α-cristobalite SiO2(101) with 4.9 single Si-OH groups per nm², etch step (*NH)2(*O)SiF + HF(g) → (*NH)(*O)SiF2···*NH2 (HF adding across the Si-N back bond; NH in place of two of the site's O neighbours), 1.63 nm² slab cell
functional: ωB97M-V//r2SCAN+rVV10
remark: not checked against measurements
binding energy of the reactant on the surface before reaction (negative if bound): -0.45 eV
reaction energy referenced to the separated reactants: -0.31 eV
ΔE (separated reactants → product, best site): -0.50 eV

non-crystalline Si3N4, reaction Si-N + H2 → Si-H + H-N of one molecule with one Si-N bond, saddle-point configuration, one Si–N bond (1.79 Å) picked for low saddle-point energy, attacked Si bound to 4 N, leaving N shared by 3 Si, angles of 108° and 123° with this bond
functional: r2SCAN+rVV10
remark: a learned potential made the glass; other bonds change too
Bader charge on Si at the site of attack: 3.01 e
QTAIM charge of the leaving N atom: -2.12 e
q_Bader(attacking H of the molecule): -0.48 e
QTAIM charge of the transferred H atom: 0.31 e

a-In–Ga–Zn–O with cation ratio In:Ga:Zn = 3:1:1, Ga atom (neighbours O at 1.84, 1.87, 1.87, 1.98 and 2.20 Å; nearest metal Ga at 2.96 Å), non-defective cell, melt-quench realization 2
functional: HSE06 ΔSCF on r2SCAN geometries
remark: not checked against measurements; a learned potential made the glass
Ga 2p chemical shift in binding energy, referenced to the average of all Ga sites in the defect-free film: 0.12 eV

gas-phase reaction Sc(Me-amd)3 → Sc(CH3NC(CH3)NCH2)(Me-amd) + HMe-amd, HMe-amd: N,N'-dimethylacetamidine, Me-amd: N,N'-dimethylacetamidinate
functional: r2SCAN+rVV10//PBE0-D3(BJ)
remark: the same calculation in ωB97M-V missed its lab check on main-group barriers; the saddle lies below the separated products; a bond opens before this saddle, over an unknown barrier
one-step enthalpy of activation, 298 K: 177.6 kJ mol⁻¹